Calculated properties

According to r2SCAN, the (11-20) surface of Ta2W3Mo4 [P-3m1] (4.5 Å film) has a surface energy of 3.10 J/m2. At the PBEsol level, the (110) surface of CoPtNi2Al4 [P4mm] (6.1 Å film) shows a surface energy of 1.79 J/m2. According to PET-OMat-S (machine-learned potential), the (0 1 0) facet of Ag1 Cr1 Se3 Sn1 [Cmcm] (14.4 Å slab) has a surface energy of 0.16 J/m2. According to r²SCAN+rVV10, the (110) surface of MgNi2H3 [Cmce] (8.0 Å film) (remark: doubtful: it includes the strain energy of another functional's geometry) has a surface energy of 1.29 J/m2. According to HSE06, the (10-10) facet of Ge1 Mn1 Sc1 [P-62m] (16.9 Å slab) (remark: doubtful: it includes the strain energy of another functional's geometry) has a surface energy of 1.62 J/m2. According to PBEsol, the (11-20) facet of Cd2 Hg2 S1 Se3 [P3m1] (6.4 Å slab) has a surface energy of 0.26 J/m2. At the HISS level, the (10-10) surface of Cr2Mn [P-3m1] (10.2 Å film) (remark: doubtful: it includes the strain energy of another functional's geometry) shows a surface energy of 3.69 J/m2. According to LDA, the (1 0 0) facet of Ga5 Mg1 [C2/m] (9.1 Å slab) (remark: doubtful: it includes the strain energy of another functional's geometry) has a surface energy of 0.71 J/m2. According to r2SCAN, the (11-20) facet of Al2 Hf1 Pd4 Ti1 [P-6m2] (8.4 Å slab) has a surface energy of 1.86 J/m2. According to PBEsol, the (001) surface of CsI4 [P21/c] (10.2 Å film) has a surface energy of 0.07 J/m2. At the MACE-MPA-0 (machine-learned potential) level, the (1 1 0) facet of Co2 Pt1 [I4/mmm] (7.4 Å slab) shows a surface energy of 2.13 J/m2. According to HSE06, the (0 1 0) facet of N1 O1 Sc2 [C2/c] (12.5 Å slab) (remark: doubtful: it includes the strain energy of another functional's geometry) has a surface energy of 2.40 J/m2.